{"compound": "isolated Pb atom on substrate-free 1T-ZrS2 single layer with a cross-layer S vacancy pair on nearest-neighbour top and bottom sites", "method": "HSE06+rVV10 on r2SCAN+rVV10 geometries", "remark": "the same calculation in r2SCAN+rVV10 missed its lab check; may not be converged; the empty opening is metastable", "ETS − E_free atom for penetration through the sheet [eV]": -2.11, "ΔETS for passing through the sheet (ref. adatom on pristine sheet) [eV]": 0.14}